DFT results

Task: estimate the HSE06 on r²SCAN geometries result for an O atom (bonded to 1 In and 2 Ga; 2.62 Å from the defect) at an O vacancy holding two H (charge 0; as two H on metals; the missing O was bonded to 2 In, 1 Ga and 1 Zn; nearest metals In at 2.1 Å, Zn at 2.2 Å, Ga at 2.3 Å, In at 2.6 Å and Zn at 3.0 Å) in a-InGaZnO$_4$ (remark: such values missed their lab check; a learned potential made the glass).
Answer: electric quadrupole coupling constant C_Q of the O-17 nucleus 6.62 MHz